DFT results

Crystal & Space group & System & Functional & Remark & Ionization energy [eV] & expt. \\
\hline
c-BP(110) surface & - & 8.0 Å film & WC & - & 5.5 & - \\
PbF$_2$(001) surface & P2$_1$2$_1$2$_1$, #19 & 12.1 Å film & PW91 & - & 6.3 & - \\
Hf3S3TeSe2 & - & sheet & GGA-PBE & - & 5.4 & - \\
Bi$_3$SbTe$_6$ & Cm, #8 & two-dimensional (2D) nanosheet, 1 layer & r2SCAN+D3(BJ) & - & 5.4 & - \\
Al3InN4 & Cm & (010) surface, 4.8 Å film & vdW-DF-cx & - & 5.2 & - \\
LiAlH$_4$(110) surface & P$\bar{4}$3m, #215 & 11.3 Å film & LDA & - & 7.1 & - \\
rutile GeO$_2$(100) surface & P4$_2$/mnm, #136 & 13.3 Å film & HSE06@PBE & - & 9.7 & - \\
SnSi3 & Pmn21 & (100) surface, 6.0 Å film, hydrogen-capped & GGA-PBEsol & - & 4.8 & - \\
Janus SnSSe & P3m1, #156 & two-dimensional (2D) nanosheet, 2 layers & LDA & doubtful & 6.6 & - \\
Si$_2$CN$_4$(100) surface & Aea2, #41 & 8.3 Å film & PBE0@PBE & - & 7.8 & - \\
NaCl-type NaI(110) surface & - & 6.8 Å film & GGA-PBE & - & 5.3 & NaI (Fm-3m): ionisation energy = 7.3 eV (photoemission threshold) \\
GaAlS$_3$(100) surface & C2/m, #12 & 15.1 Å film & r²SCAN & - & 6.6 & - \\
In$_2$GaP$_3$(100) surface & I$\bar{4}$m2, #119 & 4.0 Å film & GGA-PBE & - & 5.2 & - \\
orthorhombic tridymite (SiO$_2$) & C222$_1$, #20 & (110) facet, 13.2 Å film & LDA & - & 6.8 & SiO2 (amorphous): ionisation energy = 9.4 eV \\
InGaSSe & P3m1, #156 & two-dimensional (2D) nanosheet, 1 layer & PBE+D3(BJ) & - & 5.8 & - \\
WO2 & P63/mmc & sheet, 4 layers & PBE0@PBE & - & 6.8 & - \\